Formula	Space group	Theory	Remark	Highest-frequency Γ mode without LO–TO splitting [1/cm]
monoclinic Ca<sub>4</sub>O<sub>3</sub>F<sub>2</sub>	No. 12	PBEsol	without LO-TO splitting	466